Simulation summary

Within PBEsol+DMFT, RhMg (R-3m, #166) is found to have a largest lasting magnetic moment of any d shell in the paramagnetic regime of 0.073 μ_B, a largest instantaneous d-shell magnetic moment of 0.994 μ_B and a quasiparticle mass enhancement of 1.150.

MnGaGe (P4/nmm) (-3.6% biaxial strain in the (100) plane) was studied in PBEsol+DMFT, where its largest lasting magnetic moment of any d shell in the paramagnetic regime equals 2.066 μ_B and its largest instantaneous d-shell magnetic moment equals 2.673 μ_B.